DFT results

SG4 gives La3Bi2Te (space group Immm) a near-Fermi-level density of states (DOS, window half-width ≈ 0.2 eV) of 0.368 states/eV per atom.
DFT (PBEsol) predicts that Cd5SnS4Se2 (space group P-3m1) has a frequency of the lowest Γ-point optical mode (negative values denote imaginary frequencies) of 38.12 cm⁻¹.
DFT (PBEsol) predicts that Ti2CuAl (space group Amm2) has a frequency of the lowest Γ-point optical mode (negative values denote imaginary frequencies) of 117.5 cm⁻¹.
DFT-LDA gives Y2SeS (space group R3m) a near-Fermi-level density of states (DOS, window half-width ≈ 0.4 eV) of 0.266 states/eV per atom.
SevenNet-0 (machine-learned potential) predicts that rutile VO2 (space group P4_2/mnm) (under biaxial strain of +0.75% in the (110) plane) (remark: without LO-TO splitting) has a top zone-centre optical mode of 575 cm⁻¹. As measured, unstrained VO2 (low-temperature phase, P21/c) has a highest zone-centre phonon of 710 cm⁻¹ (infrared-active, E perpendicular to a_m, infrared spectroscopy).
PET-MAD-S 1.6 (machine-learned potential) gives WPd2In (space group P4/mmm) a frequency of the lowest Γ-point optical mode (negative values denote imaginary frequencies) of 89.89 cm⁻¹.
r2SCAN meta-GGA gives NaAg2ScCl6 (space group R-3) a mean atomic volume of 23.9 A^3/atom.
DFT (PBEsol) predicts that PbHg3ZnS5 (space group R3m) (remark: doubtful: the gap is so narrow that the bands may be crossed or inverted) has a calculated smallest direct gap of 0.114 eV.
MACE-MPA-0 (machine-learned potential) gives CrGe (space group P213) (+1.5% biaxial strain in the (001) plane, other dimensions held) an energy relative to the unstrained structure of 6.167 meV/atom and a half-trace of the in-plane stress tensor (compression negative) of 4.625 GPa.
PET-MAD-S 1.6 (machine-learned potential) gives KCa2InI6 (space group R3) a frequency of the lowest Γ-point optical mode (negative values denote imaginary frequencies) of 29.84 cm⁻¹.
rev-vdW-DF2 predicts that SrPt2Zn3 (space group P6/mmm) ([11-20], [1-100] shear strain component = +2.25%) has a calculated electronic band gap of 0.00 eV.
r2SCAN+SOC predicts that Mg2La2Pd (space group I4/mmm) (+3% biaxial strain in the (001) plane, other dimensions held) (remark: doubtful) has a near-Fermi-level density of states (DOS, window half-width ≈ 0.2 eV) of 0.699 states/eV per atom.